Simulation summary

PBEsol run on AlSe₂ in P1, in the GaSe₂ lattice (remark: doubtful: this method may have relaxed the cell to another structure than the given one) finished: calculated energy band gap = 1.05 eV